rock salt LaN (100) (Fm-3m) | DFT (PBE) | E_vac − E_VBM: 2.93 eV
orthorhombic PtNa2O2 (011) (Immm) | DFT (r2SCAN) | E_vac − E_VBM: 2.23 eV